Calculated properties

transition-state theory on r2SCAN+rVV10 (no better than guessing on published processes) run on bare Si(100), with buckled dimers (p(2×2)) versus amorphous Si3N4 with 4.3 NH2 and 4.3 NH per nm², initial uptake of Ge2H6 with no inhibitor, precursor gas at 10 Pa (remark: this method missed its lab check on sticking probabilities; first steps on ideal surfaces, not a film's selectivity; one patch of a glass that a learned potential made; the limits are for a further step that takes 1 s or no time; the slab has a lower form; this approach missed its lab check on selectivity) finished: lower limit of the log10 uptake rate ratio (bare Si/Si3N4) at 400 °C = 5.9, lower limit of the log10 uptake rate ratio (bare Si/Si3N4) at 500 °C = 5.3, lower limit of the log10 uptake rate ratio (bare Si/Si3N4) at 600 °C = 3.8, upper bound on log10 of the ratio of the uptake rate on bare Si to that on Si3N4 at 400 °C = 11.7, upper bound on log10 of the ratio of the uptake rate on bare Si to that on Si3N4 at 500 °C = 10.4, upper bound on log10 of the ratio of the uptake rate on bare Si to that on Si3N4 at 600 °C = 9.6